With DFT-r2SCAN, we obtain for the recoil ejection of H from the surface of initially bare Si(100), with buckled dimers (p(2×2)), then modified (added H: 10.2 per nm²) (kick along the outward normal to the H atom, which has 1 H-Si bond to the surface and is outermost, 1.18 nm² cell at 0 K) (remark: Bader's method divides the host's own bonds unreliably) an avg. Bader charge (bonded Si neighbors, pre-kick) of 0.58 e.